Computed values

AgNi₂Sn intermetallic in Fm3̄m by r2SCAN meta-GGA → theoretical density 9.938 g/cc, average nearest-neighbor distance 2.653 angstrom, lattice parameter a 6.126 angstrom, average nearest-neighbor distance at the 8-coordinate Ag site 2.653 angstrom
WTiC2 in P-4m2 by r2SCAN meta-GGA → theoretical density 8.227 g/cc, average nearest-neighbor distance 2.017 angstrom, lattice parameter a 3.306 angstrom, cell parameter along the c axis 4.721 angstrom, average nearest-neighbor distance at the 4-coordinate Ti site 2.062 angstrom
InAlP₂ (indium aluminum phosphide) in P3m1 by DFT (PBEsol) → theoretical density 3.710 g/cc, average nearest-neighbor distance 2.412 angstrom, lattice parameter a 3.999 angstrom, cell parameter along the c axis 6.585 angstrom, average nearest-neighbor distance at the 4-coordinate In site 2.511 angstrom
zinc-blende ZnSe in F-43m, +3% biaxial strain in the (110) plane by DFT (PBEsol) → theoretical density 5.170 g/cc, average nearest-neighbor distance 2.457 angstrom, shortest Se–neighbor distance in the first coordination shell 2.457 angstrom, d_max from Se to its first coordination shell 2.485 angstrom, strain perpendicular to the (110) plane -2.051 % [lab value: unstrained ZnSe (cubic, F-43m): density 5.26 g/cm³]
Ti₂Ag intermetallic in I4/mmm by DFT (PBEsol) → theoretical density 6.789 g/cc, average nearest-neighbor distance 2.808 angstrom, lattice parameter a 2.896 angstrom, cell parameter along the c axis 11.88 angstrom, average nearest-neighbor distance at the 12-coordinate Ti site 2.851 angstrom [lab value: a = 2.95 Å (MoSi2 type (C11b))]
AlIn in P4/mmm by r2SCAN meta-GGA → theoretical density 5.531 g/cc, average nearest-neighbor distance 3.035 angstrom, average distance between In and its 12 nearest neighbours 3.114 angstrom, average distance between Al and its 12 nearest neighbours 3.114 angstrom
BaPbSe2 in P4/mmm by DFT (PBEsol) → theoretical density 6.538 g/cc, average nearest-neighbor distance 3.170 angstrom, average distance between Ba and its 6 nearest neighbours 3.172 angstrom, average distance between Pb and its 6 nearest neighbours 3.172 angstrom
Hg₂S (mercury sulfide) in Pn3̄m by r2SCAN meta-GGA → theoretical density 6.457 g/cc, average nearest-neighbor distance 2.625 angstrom, lattice parameter a 6.062 angstrom, average nearest-neighbor distance at the 2-coordinate Hg site 2.625 angstrom
MgAl7 in P-6m2 by DFT (PBEsol) → theoretical density 2.622 g/cc, average nearest-neighbor distance 2.847 angstrom, lattice parameter a 5.777 angstrom, cell parameter along the c axis 4.671 angstrom, average distance between Mg and its 12 nearest neighbours 2.892 angstrom, average distance between Al and its 12 nearest neighbours 2.878 angstrom
zinc-blende InP in F-43m, +3% uniaxial strain along [001] by DFT (PBEsol) → theoretical density 4.737 g/cc, average nearest-neighbor distance 2.552 angstrom, shortest In–neighbor distance in the first coordination shell 2.552 angstrom, d_max from In to its first coordination shell 2.552 angstrom, mean strain normal to the load axis -1.038 % [lab value: unstrained InP (zincblende, F-43m): density 4.8 g/cm³]
TiTaSi₂ (titanium tantalum silicide) in P4/mmm by r2SCAN meta-GGA → theoretical density 7.954 g/cc, average nearest-neighbor distance 2.724 angstrom, lattice parameter a 2.808 angstrom, cell parameter along the c axis 7.546 angstrom, average nearest-neighbor distance at the 12-coordinate Si site 2.762 angstrom
rock-salt TiN, -0.5% biaxial strain parallel to (110) by DFT (PBEsol) → theoretical density 5.569 g/cc, average nearest-neighbor distance 2.091 angstrom, shortest Ti–neighbor distance in the first coordination shell 2.091 angstrom, d_max from Ti to its first coordination shell 2.100 angstrom, strain perpendicular to the (110) plane 0.323 % [lab value: unstrained TiN (Fm-3m): density 5.39 g/cm³]
HfC2 in P6/mmm by r2SCAN meta-GGA → theoretical density 11.68 g/cc, average nearest-neighbor distance 2.060 angstrom, lattice parameter a 3.228 angstrom, cell parameter along the c axis 3.192 angstrom, average nearest-neighbor distance at the 3-coordinate C site 1.864 angstrom
Al₂Sn intermetallic in Fm3̄m by r2SCAN meta-GGA → theoretical density 3.908 g/cc, average nearest-neighbor distance 2.877 angstrom, lattice parameter a 6.645 angstrom, average nearest-neighbor distance at the 4-coordinate Al site 2.877 angstrom
rock-salt SiC in Fm3̄m by DFT (PBEsol) → theoretical density 4.060 g/cc, average nearest-neighbor distance 2.016 angstrom, lattice parameter a 4.033 angstrom, smallest separation between any silicon atom and another atom 2.016 angstrom [lab value: SiC (alpha, P63mc): density 3.15 g/cm³ (single crystal, whisker, from specific gravity)]
hexagonal close-packed La by DFT (PBEsol) → theoretical density 6.679 g/cc, average nearest-neighbor distance 3.652 angstrom, lattice parameter a 3.652 angstrom, cell parameter along the c axis 5.978 angstrom, average nearest-neighbor distance at the 12-coordinate La site 3.655 angstrom [lab value: La (hexagonal close packed, P63/mmc): density 6.145 g/cm³ (298 K)]